Compound & System & Functional & Remark & d$_{min}$(H_ads-Pd_surf) [Å] \\
\hline
H$_2$ on unpassivated, bare Pd(111) & molecular adsorption, coverage 0.95 nm⁻² & RPBE & at best metastable, as a reacted form is lower in r2SCAN+rVV10 & 1.78 \\